First-principles data

compound, space group, system, method, remark, result, experimental value
AlTaO4, C2/m, "(001) surface, 12.4 Å film", PBE0@PBE, -, ionisation energy 8.52 eV, -
intermetallic IrCo, -, "(001) thin film, about 9 Å thick ({311} on the underlying cubic axes), with Ru for the outermost Ir", GGA-PBEsol, -, average nearest-neighbor distance 2.459 Å; height difference Δz between the highest and lowest atoms 7.159 Å; nearest-neighbour distance from a substitution site to the rest of the slab 2.403 Å, -
TaVP2, Imm2, "(100) surface, 4.9 Å film", PET-OMat-S (machine-learned potential), -, γ_surf 2.53 J/m², -
thallium indium nitride TlIn₃N₄, P3m1, "point defect Hg_In (site 2 of 3), 1 in 12", GGA-PBEsol, doubtful, net spin magnetization integrated over the cell 0.150 μ_B; highest spin moment of any atom 0.033 μ_B, -
BeAlB, -, "(110) film, about 9 Å thick, with Zn for the outermost Al", GGA-PBE, doubtful, DOS near EF (about ±0.2 eV) 0.245 states/eV per atom, -
HfSnGeSiO8, P-1, -, MACE-MPA-0 (machine-learned potential), -, bulk elastic modulus 211 GPa, -
ordered Sn₀.₁₂₅Si₀.₃₇₅Ge₀.₅, R3m, "neutral point defect V_Sn, 32-atom cell", GGA-PBEsol, doubtful, DOS near EF (about ±0.4 eV) 0.207 states/eV per atom, -
ordered Hg₀.₅Zn₀.₅Te, R3m, "point defect In_Hg (site 2 of 2), 12.5% In", GGA-PBEsol, -, a 4.446 Å; unit cell dimension c 44.15 Å; average nearest-neighbor distance at the 4-coordinate dopant site 2.819 Å; per-atom volume change ΔV/V0 0.853 %, -
scandium palladium antimonide ScPdSb, -, "(110) thin film, about 9 Å thick (on the ordered crystal's own axes), with Ga for the outermost Sb", GGA-PBE, -, DOS near EF (about ±0.2 eV) 0.552 states/eV per atom, -
KCaCO₃F, P6̄m2, "neutral point defect V_Ca, 28-atom cell, from the pure elements", GGA-PBE, -, ΔEf 9.56 eV, -
potassium molybdenum silver carbide KMo₂AgC₂, P6̄m2, -, GGA-PBEsol, "doubtful: the average over energy may be far from the value at the Fermi level itself, and can even change the other way", DOS near EF (about ±0.4 eV) 0.653 states/eV per atom, -
gold indium tin antimonide Au₄In₄Sn₃Sb, Pm, -, r²SCAN, -, DOS near EF (about ±0.4 eV) 0.353 states/eV per atom, -
SiC, P6̄m2, "2D slab, 3 layers", LDA, -, ionisation energy 5.45 eV, SiC (phase not stated): ionisation energy 6.5 eV (approximate value)
Na₃LiAgCl₃Br₂, Imm2, -, PET-MAD-S 1.6 (machine-learned potential), -, polycrystalline transverse sound velocity 2.088 km s⁻¹; ΘD (elastic) 245.7 K, -
ScInN2, P4/mmm, "(110) surface, 9.2 Å film", HSE, "doubtful: the step to a band edge, which was taken from another method's bands, may not hold here", calculated band-gap energy 0.81 eV, -
calcium mercury arsenide CaHgAs, P6̄2m, -, GGA-PBE, -, volume per atom 25.0 Å³/atom, -